Calculations on C-doped AlAs (F-43m, 3.4×10²⁰ cm⁻³, 1.56% of As sites substituted) (neutral dopants in a periodic supercell, lattice constants fixed at the undoped r2SCAN values, -43m site symmetry) with r2SCAN (remark: not checked against measurements) yield a mean C nearest-neighbour bond length of 2.024 Å, an off-site displacement of the carbon atom of 0.00 Å and an average first-shell distance around the replaced atom in the undoped lattice of 2.459 Å.